DFT results

## monoclinic InGaZnO4 (space group P2/m), vacancy–Hf complex (Va_In–Hf_In), ordered rows of Ga and Zn, defect charge -1, electron spin 1/2, sites: In (6 O neighbours, avg. 2.19 Å) and In (6 O neighbours, avg. 2.19 Å), symmetry ≈ C1
r2SCAN on HSE06 geometries results
sum of Ga atomic spin populations: 0.00 electrons
sum of Hf atomic spin populations: 0.00 electrons
sum of In atomic spin populations: -0.01 electrons
sum of O atomic spin populations: 0.99 electrons
sum of Zn atomic spin populations: 0.03 electrons

## GaN, H interstitial, 0 charge state, S = 1/2, near-C3v symmetry
HSE results
remark: this charge is never the stable one
sum of Ga atomic spin populations: 0.05 electrons
sum of H atomic spin populations: 0.57 electrons
sum of N atomic spin populations: 0.38 electrons

## β-Ga2O3 (space group C2/m), vacant Ga site, spin-1 center with charge -1, at the gallium site with 4 oxygen neighbors on average 1.84 Å away, symmetry close to C_2h
DD-PBE0 on HSE06 geometries results
sum of Ga atomic spin populations: -0.03 electrons
sum of O atomic spin populations: 2.03 electrons